formula; symmetry; case; theory; remark; result; experiment
Nb5S2; I4/mmm, No. 139; -; r2SCAN+rVV10; doubtful: it includes the strain energy of another functional's geometry; E_form -0.7 eV per atom; -
CrIn; Fd-3m, No. 227; -; GGA-PBEsol; -; "mean density of states in a window of roughly ±0.2 eV centred on EF 0.626 states/eV per atom; avg. Fermi velocity vF 3.509 10⁵ m/s; largest on-site spin moment 3.266 Bohr magnetons"; -
ReMoVSe5Te; Cm, No. 8; -; optPBE-vdW; doubtful: the k-points may have missed a band edge, or a crossing of bands; computed minimum direct band gap 0.898 eV; -
36H-SiC; -; -; DD-RSH-CAM; -; computed minimum direct band gap 4.137 eV; SiC (3C, F-43m): smallest direct gap = 6.0 eV (298 K)
CoNi5; P4/mmm, No. 123; +1% biaxial strain in the (001) plane; HSE03; -; "mean density of states in a window of roughly ±0.2 eV centred on EF 0.484 states/eV per atom; spin polarization around the Fermi energy -58.90 %; largest on-site spin moment 2.143 Bohr magnetons"; -
In2ZrF6; P-31m, No. 162; at 3 GPa; r2SCAN+rVV10; -; cell volume per atom 17 A^3/atom; -
Na5CuN2; I4/mmm, No. 139; +0.5% uniaxial strain along [001]; revTPSS; -; computed band gap 0.0 eV; -
Bi2InS4I; C2/m, No. 12; +3% biaxial strain in the (001) plane; r²SCAN; doubtful; mh* (harmonic average over directions) 0.959 m₀; -
Cu2CoAl3; P4/mmm, No. 123; -; PET-OMat-S (machine-learned potential); -; lowest ω_opt(Γ) (< 0 if imaginary) 118.2 1/cm; -
Pt7Ge3Si; P-6m2, No. 187; -; r2SCAN+D3(BJ)-ATM; -; E_form -0.3 eV per atom; -
PbCdZnSe3; P3m1; -; TASK; -; mh* (harmonic average over directions) 0.713 m₀; -
Ga2AlP3; Cm; -; r²SCAN; -; mh* (harmonic average over directions) 0.330 m₀; -